Simulation summary

## the reactant complex of the gas-phase reaction MoO2(acac)2 + cyclo[NHSiH2NHSiH2] → MoO(cyclo[NSiH2NHSiH2])(acac)2(OH), singlet; second reactant: a molecular model of a silazane ring of two Si; surface modeled: silicon nitride; acac: acetylacetonate
PBE0-D3(BJ)//ωB97X-D3(BJ) results
remark: not checked against measurements; a structure keeps a stray imaginary mode
enthalpy minus the summed enthalpies of the isolated reactants, all at 298 K: -34.8 kJ mol⁻¹

## the reactant complex of the gas-phase ligand exchange WOF4 + SiH2I2 → WOF3I + SiH2FI, singlet
PW6B95-D3(BJ)//ωB97X-D3(BJ) results
remark: not checked against measurements
enthalpy minus the summed enthalpies of the isolated reactants, all at 298 K: -28.8 kJ mol⁻¹

## intermediate of the gas-phase ligand exchange Mo(CH2CHCH2)Cp(CO)2 + Al(CH3)3 → Mo(CH3)Cp(CO)2 + Al(CH2CHCH2)(CH3)2, singlet state, old and new bonds both present
ωB97M-V//ωB97X-D3(BJ) results
remark: not checked against measurements
enthalpy minus the summed enthalpies of the isolated reactants, all at 298 K: 58.7 kJ mol⁻¹

## Al(CH3)2Cl···SiHCl reactant complex on the gas-phase insertion pathway to Al(SiHClCH3)(CH3)Cl, spin singlet
r2SCAN-D4//ωB97X-D3(BJ) results
remark: not checked against measurements
enthalpy minus the summed enthalpies of the isolated reactants, all at 298 K: -110.7 kJ mol⁻¹

## reactant complex of the gas-phase reaction MoH2Cp2 + C6H5OH → MoH2(OC6H5)Cp + CpH, singlet; second reactant: a molecular model of a phenolic hydroxyl; surface modeled: an oxidised carbon mask, or a resist
PW6B95-D3(BJ)//ωB97X-D3(BJ) results
remark: not checked against measurements
enthalpy minus the summed enthalpies of the isolated reactants, all at 298 K: -35.4 kJ mol⁻¹

## Al(CH3)Cl2···Ti(CH3)Cl3 product complex formed by gas-phase ligand exchange between Al(CH3)2Cl and TiCl4, spin singlet
r2SCAN-D4//ωB97X-D3(BJ) results
remark: not checked against measurements
enthalpy minus the summed enthalpies of the isolated reactants, all at 298 K: -56.8 kJ mol⁻¹

## intermediate in the gas-phase ligand metathesis ScBr3 + In(CH3)3 → Sc(CH3)Br2 + In(CH3)2Br, singlet state, old and new bonds both present
PBE0-D3(BJ)//ωB97X-D3(BJ) results
remark: not checked against measurements
enthalpy minus the summed enthalpies of the isolated reactants, all at 298 K: -135.5 kJ mol⁻¹

## prereaction complex for gas-phase formation of IrH(CH3)Cl(CO)2 from IrCl(CO)2 and CH4 by oxidative addition (OA), spin singlet
r2SCAN-D4//ωB97X-D3(BJ) results
remark: not checked against measurements
enthalpy minus the summed enthalpies of the isolated reactants, all at 298 K: -30.8 kJ mol⁻¹